DFT results

rev-vdW-DF2 run on otherwise H-covered Si(001)-2×1, band of the antisymmetric Si-H stretch of SiH3 bonded to Ge (2 modes per cell) at the reacting site after the step Si2H6(g) → SiH3* + SiH3* (at neighbouring atoms of two dimers in one row (bare Si and bare Ge)), 2.4 nm² cell (remark: not checked against measurements; the product may have lower forms) finished: infrared intensity (per cell, field normal to the surface) = 4.9 km/mol
r2SCAN+rVV10 run on hydroxylated α-Al2O3(0001), with 15.3 bridging OH per nm², band of the skeletal bend at C bonded to three C and Hf (mixed with the skeletal bend at CH bonded to two C and Hf; one mode per cell) at the reacting site after the step O-H* + Hf(MeCp)2Me(OMe) → O-Hf(MeCp)2(OMe)* + CH4, 1.4 nm² cell (remark: not checked against measurements; the product may have lower forms) finished: infrared intensity (per cell, field normal to the surface) = 0.7 km/mol
DFT (PBEsol) run on β-Si3N4(0001) with 6.0 NH2 and 6.0 NH per nm², band of the twist of CH2 bonded to two C (one mode per cell) at the reacting site after the step N-H* + Si(nPr)Cl3 → N-Si(nPr)Cl2* + HCl, 1.5 nm² cell (remark: not checked against measurements; the product may have lower forms) finished: infrared intensity (per cell, field normal to the surface) = 5.9 km/mol
rev-vdW-DF2 run on α-cristobalite SiO2(101) with 4.9 single silanols per nm², band of the O-H stretch of OH bonded to Si (2 modes per cell) at the reacting site before the step O-H* + HfCp(NMe2)3 → O-Hf(C5H5)(NMe2)2* + HNMe2, 1.6 nm² cell (remark: not checked against measurements) finished: infrared intensity (per cell, field normal to the surface) = 5.0 km/mol
r2SCAN+rVV10 run on Ge(110) surface with all other sites capped by H, band of the antisymmetric Ge-H stretch of GeH3 bonded to Ge (2 modes per cell) at the reacting site after the step GeH4(g) → GeH3* + H* (at two bonded surface atoms (bare Ge and bare Ge)), cell covering 1.4 square nanometres (remark: not checked against measurements; this method's intensities are noisy on Si and Ge, and weak ones by twofold or more; the product may have lower forms) finished: infrared intensity (per cell, field normal to the surface) = 1.2 km/mol
DFT (PBEsol) run on (NH2 + H)/AlN(10-10) at full coverage (one NH2 atop each surface Al, one H atop each surface N), band of the Al-N stretch of NH2 bonded to Al and Hf (one mode per cell) at the reacting site after the step N-H* + HfCl4 → N-HfCl3* + HCl, cell covering 0.9 square nanometres (remark: not checked against measurements; the product may have lower forms; less sure, as it couples to atoms that were held) finished: infrared intensity (per cell, field normal to the surface) = 31 km/mol
DFT (PBEsol) run on adsorbate-free monoclinic HfO2(-111), band of the Mo-O stretch of O bonded to Hf and Mo (the lower in wavenumber of 2 such; one mode per cell) at the reacting site after the step MoO2Cl2 → MoO2Cl* + Cl*, cell covering 1.3 square nanometres (remark: not checked against measurements; the product may have lower forms; rough, from few k-points) finished: infrared intensity (per cell, summed over both in-plane directions) = 450 km/mol